{"formula": "Ba2CuGa3Al4", "sg": "P-4m2", "case": "neutral Ba vacancy, 30-atom cell", "xc": "r2SCAN", "mean outward shift of the defect site's first shell of neighbours [Å]": -0.052, "largest shift of a host atom [Å]": 0.309}